Calculated properties

Compound  Case  Functional  Remark  Electron affinity [eV]
Sn2GeCdO4  atomically thin sheet  GGA-PBEsol  doubtful  3.07
SnPtS2Se2  sheet, +0.5% uniaxial strain in its plane, at right angles to a shortest lattice vector  rev-vdW-DF2  doubtful  4.64
GeSb2SeTe3  atomically thin sheet, uniaxial ε = -1% along the shortest lattice translation  GGA-PBEsol  doubtful  4.72
VS2  atomically thin sheet, using the VSe2 cell parameters  r²SCAN  -  5.66
Cr4S3OBr4  sheet  DFT-LDA  doubtful  5.42
Sn3SSe5  sheet  GGA-PBE  doubtful  5.29
ordered AlTe0.25Se0.5S0.25  atomically thin sheet, uniaxial strain of +1% in the sheet plane, transverse to the shortest primitive vector  GGA-PBEsol  doubtful  3.87
TiHf2S6  atomically thin sheet  HSEsol  -  5.36
W2Mo2S5Se3  sheet, +2.4% uniaxial strain in its plane, at right angles to a shortest lattice vector  optB88-vdW  doubtful  3.92
ScTeCl  sheet, +2.4% uniaxial strain in its plane, at right angles to a shortest lattice vector  HSE  -  4.49
SbI3  atomically thin sheet, biaxial strain ε_∥ = +1.6%  GGA-PBEsol  -  4.00
Ga2ZnS4  atomically thin sheet  PBE+D3  -  3.84
Bi2SeTe2  sheet  HSE  -  4.41
SnSb2Te4  atomically thin sheet, biaxial strain ε_∥ = +0.75%  HSE06@PBE  -  4.25
AuCl  atomically thin sheet, biaxial strain ε_∥ = +0.5%  SCAN  -  3.12
BiScS3  sheet  HSEsol  -  4.22
In5GaTe2Se4  sheet, +3% biaxial strain in its plane  revPBE  doubtful  4.36
InTe  atomically thin sheet  HSEsol  -  3.61
BN  sheet  RPBE  -  1.29
Sc2Se2Te  atomically thin sheet, biaxial strain ε_∥ = +3.6%  GGA-PBEsol  -  4.59
ordered In0.5Ga0.5Se  atomically thin sheet  PBE+SOC  doubtful  4.12
HfO2  atomically thin sheet  HSE  -  2.48
ordered Sn0.5Ge0.5Se  atomically thin sheet, biaxial strain ε_∥ = +2.4%  GGA-PBE  doubtful  3.71
ordered InTe0.25Se0.25S0.5  atomically thin sheet, ΔL/L_0 = +2% along the in-plane direction orthogonal to a shortest lattice vector, other dimensions clamped  r²SCAN  doubtful  4.46
Ti2N2FBr  sheet, +0.5% biaxial strain in its plane  GGA-PBEsol  doubtful  6.00
YInTe2Cl2  sheet, +2.4% biaxial strain in its plane  HSE  doubtful  3.65
ZrSSe  atomically thin sheet  GGA-PBEsol  doubtful  5.19
PtHfSe4  atomically thin sheet  r²SCAN  -  4.93
SnZrHfSe6  atomically thin sheet, biaxial strain ε_∥ = +3%  GGA-PBEsol  -  5.45
ordered GaSe0.5S0.5  atomically thin sheet, uniaxial ε = -1% along the shortest lattice translation  HSE  doubtful  3.43
ordered Hf0.5Zr0.5NBr  atomically thin sheet, uniaxial strain of +6% in the sheet plane, transverse to the shortest primitive vector  DFT-LDA  -  4.78
HgPbSe2  atomically thin sheet, biaxial strain ε_∥ = +1.5%  GGA-PBEsol  doubtful  5.70